KHI2 in C2/c by DFT (r2SCAN) → unit-cell edge length a 11.05 angstrom, lattice parameter b 6.059 angstrom, lattice parameter c 10.50 angstrom, volumetric mass density 3.085 g/cm^3, avg. NN distance rNN 2.226 angstrom, interaxial angle β in the conventional cell 115.8 degrees